Calculated properties

Within MEAM (force field), Mn2Fe5Co (P3m1) is found to have a bulk modulus of 170 GPa.

A neutral vacancy on the As sublattice (site 2 of 3) in tetragonal AuPd<sub>3</sub>Ca<sub>2</sub>As<sub>4</sub> (P-4m2, #115) (supercell of 40 atoms) was studied in DFT-PBEsol (remark: doubtful: it relaxed to a cell whose proportions differ from the given one's by over 8%), where its density of states within about 0.4 eV of the Fermi level equals 0.421 states/eV per atom.

monoclinic In<sub>6</sub>Se<sub>7</sub>S (C2/m, #12) (closely spaced impurity pair) was studied in r2SCAN+D3(BJ), where its density of states within about 0.4 eV of the Fermi level equals 0.169 states/eV per atom and its interaction energy of the pair (negative for attraction) equals -0.005 eV.

the monoclinic In<sub>2</sub>Nb<sub>5</sub>(100) surface (C2/m, #12) (d<sub>slab</sub> = 9.9 Å) was studied in PET-OMAD-S (machine-learned potential), where its surface energy equals 2.03 J/m².

Within DFT (LDA), Ta substituting for Ti in TiNbCo4Al2 (P-4m2) (1 in 4) (remark: doubtful: it includes the strain energy of another functional's geometry) is found to have a substitution energy of 0.71 eV.

Within DFT-PBEsol, a (010) film of Ba3SnCl2 (about 10 Å thick (on the ordered crystal's own axes), with Sr for the outermost Ba) is found to have a calculated band gap of 0.00 eV.

Substitutional Sr on the Y site in rhombohedral LaYO<sub>3</sub> (lanthanum yttriate) (R-3, #148) (1 out of 6) was studied in DFT-PBEsol, where its net spin moment of the cell equals 0.979 μB and its largest spin moment on one atom equals 0.131 μB.

Within DFT-HSE06, Nb3WNi4Ge4 (Pm) is found to have a volume of 13.8 Å³ per atom.

The (010) surface of Pt5AgZn6 (Cmmm) (6.0 Å film) was studied in vdW-DF2, where its density of states within about 0.2 eV of the Fermi level equals 0.332 states/eV per atom.

Substitutional W on the Mo site in monoclinic ZrMo<sub>2</sub>O<sub>8</sub> (zirconium(IV) molybdate) (C2/m, #12) (1 out of 8) was studied in HLE16 (remark: doubtful: the cells may differ in a second way, such as a distortion that only some of them made, so their differences needn't come from the stated change), where its calculated widest gap near the Fermi level equals 3.029 eV and its calculated gap between filled and empty levels equals 3.029 eV.

Substitutional C on the N site (site 2 of 3) in hexagonal VNb<sub>4</sub>N<sub>5</sub> (P-6m2, #187) (1 out of 20) was studied in DFT-PBEsol, where its substitution energy equals 1.95 eV.

the orthorhombic Zn<sub>2</sub>Hg<sub>3</sub>Te<sub>5</sub>(010) surface (Imm2, #44) (d<sub>slab</sub> = 11.2 Å) was studied in HSE12s, where its calculated smallest direct gap equals 1.595 eV.

Within DFT-PBEsol, a neutral vacancy on the Ni sublattice in tetragonal Ni<sub>2</sub>NbZrGe<sub>4</sub> (P4mm, #99) (supercell of 32 atoms) is found to have a density of states within about 0.4 eV of the Fermi level of 0.569 states/eV per atom, a net spin moment of the cell of 0.000 μB and a largest spin moment on one atom of 0.000 μB.

Within r2SCAN+SOC, the monoclinic Zn<sub>2</sub>AgPd<sub>8</sub>(100) surface (C2/m, #12) (d<sub>slab</sub> = 19.6 Å) is found to have a density of states within about 0.2 eV of the Fermi level of 0.739 states/eV per atom.

Within DFT-HSE06, a neutral vacancy on the Sc sublattice (site 2 of 3) in monoclinic AlScN<sub>2</sub> (P2/m, #10) (32 atoms per supercell, pure elements as reference) (remark: doubtful: it includes the strain energy of another functional's geometry) is found to have a formation energy of 10.64 eV.

the tetragonal Al<sub>4</sub>FeSc<sub>2</sub>Ge<sub>2</sub>(100) surface (I4/mmm, #139) (d<sub>slab</sub> = 4.0 Å) was studied in EV93, where its density of states within about 0.2 eV of the Fermi level equals 0.450 states/eV per atom, its spin polarisation near the Fermi level equals 6.77 % and its largest spin moment on one atom equals 2.126 μB.